Crystal & Symmetry & System & Theory & Remark & Result \\
\hline
trigonal AlPd₃Sc₂ & P-3m1 & neutral Sc antisite on the Pd site (next to 3 Al, 6 Pd and 5 Sc), 48-atom cell, from the pure elements & r²SCAN & - & ΔEf 2.14 eV \\
orthorhombic SnIrZr & Pnma & - & MS-PBEl & doubtful: it includes the strain energy of another functional's geometry & E_f -0.66 eV per atom \\
tetragonal Zn₂HgBeTe₄ & I-4 & - & HSE06 & - & theoretical width of the largest electronic gap close to EF 1.983 eV; theoretical energy separation between the highest filled and lowest empty states 1.983 eV \\
Zr5Cu2Al & I4/mmm & (100) surface, 6.4 Å film & PBEsol & - & work function φ 3.77 eV \\
tetragonal TiSiC₂ & P-4m2 & neutral Ti antisite on the Si site, 32-atom cell & PBEsol & - & theoretical width of the largest electronic gap close to EF 0.494 eV; theoretical energy separation between the highest filled and lowest empty states 0.494 eV \\
rhombohedral NiCoLa₂O₆ & R-3 & (11-20) face, 10.9 Å film & PBEsol & doubtful & surface energy per unit area 1.14 J/m² \\
RuMgO₄ & - & (001) film, about 8 Å thick ({101} on the underlying tetragonal axes), with S for the outermost O & r²SCAN & doubtful & work function φ 6.09 eV \\
rhombohedral LaMg₈Sb₆ & R-3 & (11-20) face, 8.1 Å film & WC & - & mean density of states in a window of roughly ±0.2 eV centred on EF 0.289 states/eV per atom \\
monoclinic Al₂Au₃Sr₃ & P2₁/m & Ag incorporated on the Au sublattice (8-fold site), 1 in 12 & MS-PBEl & - & mean density of states in a window of roughly ±0.4 eV centred on EF 0.575 states/eV per atom \\
In₂Hf₅ & - & (100) film, about 13 Å thick ({211} on the underlying cubic axes), with Nb for the outermost Hf & HSE06 & - & theoretical bandgap energy 0.00 eV \\
TaZn3 & P4/mmm & Al substituting for Zn (next to 4 Ta and 8 Zn), 1 in 24 & PBEsol & - & mean density of states in a window of roughly ±0.4 eV centred on EF 0.298 states/eV per atom \\
trigonal Mo₂FeKO₈ & P-3m1 & (10-10) face, 4.9 Å film & r²SCAN+rVV10 & - & CBM depth below vacuum 5.43 eV \\